First-principles data

When the gas-phase reaction Pb(NH2)4 → Pb(NH2)3 + NH2 is calculated with a collision-limit estimate on PBE0-D3(BJ) (remark: not checked against measurements), the log10 of an upper bound on the high-pressure rate constant in s⁻¹ at 200 °C is -2.2, the log10 of an upper bound on the high-pressure rate constant in s⁻¹ at 300 °C is 1.4 and the log10 of an upper bound on the high-pressure rate constant in s⁻¹ at 400 °C is 3.9.

We ran a collision-limit estimate on ωB97M(2)//PBE0-D3(BJ) on the gas-phase reaction Mo(CO)5(PMe3) → Mo(CO)4(PMe3) + CO (remark: not checked against measurements) and found that its log10 of an upper bound on the high-pressure rate constant in s⁻¹ at 200 °C is -1.3, its log10 of an upper bound on the high-pressure rate constant in s⁻¹ at 300 °C is 2.0 and its log10 of an upper bound on the high-pressure rate constant in s⁻¹ at 400 °C is 4.3.

When the gas-phase reaction GeH3(SiH3) → GeH3 + SiH3 is calculated with a collision-limit estimate on ωB97M(2)//PBE0-D3(BJ) (remark: not checked against measurements), the log10 of an upper bound on the high-pressure rate constant in s⁻¹ at 200 °C is -16.0, the log10 of an upper bound on the high-pressure rate constant in s⁻¹ at 300 °C is -10.1 and the log10 of an upper bound on the high-pressure rate constant in s⁻¹ at 400 °C is -6.0.

When the gas-phase reaction GaH2I → GaHI + H is calculated with a collision-limit estimate on PBE0-D3(BJ) (remark: not checked against measurements), the log10 of an upper bound on the high-pressure rate constant in s⁻¹ at 200 °C is -16.9, the log10 of an upper bound on the high-pressure rate constant in s⁻¹ at 300 °C is -11.0 and the log10 of an upper bound on the high-pressure rate constant in s⁻¹ at 400 °C is -6.9.